* Zr3Rh2PdAl3 (#157): PBEsol average DOS within approximately ±0.4 eV of the Fermi level 0.498 states/eV per atom
* IrGaAl4 (Fddd), Fe substituting for Ir, 1 in 4: PBEsol average DOS within approximately ±0.4 eV of the Fermi level 0.395 states/eV per atom
* RuPt9Pd2 (#123): TM average DOS within approximately ±0.4 eV of the Fermi level 1.445 states/eV per atom
* Sn4S5SeTe2 (#6), Sb at the S position (site 3 of 5), 1 in 10: N12 average DOS within approximately ±0.4 eV of the Fermi level 0.276 states/eV per atom